Computed values

When the tetragonal Ni2ZrSi2(100) surface (I4/mmm, #139) (7.5 Å film) is calculated with HSE, the electronic density of states near the Fermi level (within about 0.2 eV) is 0.538 states/eV per atom. We ran HSE on the tetragonal PdRhLaSi2(100) surface (I-4m2, #119) (8.3 Å film) and found that its electronic density of states near the Fermi level (within about 0.2 eV) is 0.379 states/eV per atom. When the rhombohedral GaCuAu2Sc4(11-20) surface (R-3m, #166) (11.7 Å film) is calculated with r2SCAN+SOC, the electronic density of states near the Fermi level (within about 0.2 eV) is 0.725 states/eV per atom. We ran r2SCAN+D3(BJ)-ATM on the orthorhombic CuScB(100) surface (Cmcm, #63) (5.1 Å film) (remark: doubtful) and found that its electronic density of states near the Fermi level (within about 0.2 eV) is 0.550 states/eV per atom. We ran HSE12s on the tetragonal GaPt2CaSi(100) surface (P4/nmm, #129) (4.1 Å film) (remark: doubtful) and found that its electronic density of states near the Fermi level (within about 0.2 eV) is 0.421 states/eV per atom. We ran vdW-DF3-opt2 on a sheet of ZrTiTe4 (C2/m) (2 layers) and found that its electronic density of states near the Fermi level (within about 0.2 eV) is 0.343 states/eV per atom. We ran HSE on BaMg3 (P63/mmc) and found that its electronic density of states near the Fermi level (within about 0.2 eV) is 0.845 states/eV per atom. We ran HSE on the (010) surface of ZrMo3C2N2 (C2/m) (4.4 Å film) and found that its electronic density of states near the Fermi level (within about 0.2 eV) is 0.251 states/eV per atom. We ran GGA-PBEsol on the (010) surface of AgCu5 (Cmmm) (16.4 Å film) (remark: doubtful) and found that its electronic density of states near the Fermi level (within about 0.2 eV) is 0.380 states/eV per atom. We ran r2SCAN+SOC on the (010) surface of TiV6Mo5 (Cmmm) (6.5 Å film) and found that its electronic density of states near the Fermi level (within about 0.2 eV) is 1.247 states/eV per atom. We ran GAM on the tetragonal In3CuLa(100) surface (I4mm, #107) (9.0 Å film) (remark: doubtful) and found that its electronic density of states near the Fermi level (within about 0.2 eV) is 0.744 states/eV per atom. We ran HISS on the hexagonal Zn3Ni2PtZr3(10-10) surface (P-62m, #189) (18.0 Å film) and found that its electronic density of states near the Fermi level (within about 0.2 eV) is 0.542 states/eV per atom. We ran r²SCAN on a (0001)-oriented film of Ag3Mg (about 7 Å thick, with Cu for the outermost Ag) (remark: doubtful) and found that its electronic density of states near the Fermi level (within about 0.2 eV) is 0.625 states/eV per atom. When the (110) surface of Mo2C (Pnnm) (10.4 Å film) is calculated with r2SCAN+D3(BJ)-ATM, the electronic density of states near the Fermi level (within about 0.2 eV) is 0.594 states/eV per atom. When the tetragonal In8CuAgNi2(110) surface (P422, #89) (9.3 Å film) is calculated with r2SCAN+rVV10 (remark: doubtful), the electronic density of states near the Fermi level (within about 0.2 eV) is 0.508 states/eV per atom. When a (100)-oriented film of Al3IrLa (about 9 Å thick, with Ge for the outermost Al) is calculated with HISS+SOC (remark: doubtful), the electronic density of states near the Fermi level (within about 0.2 eV) is 0.453 states/eV per atom.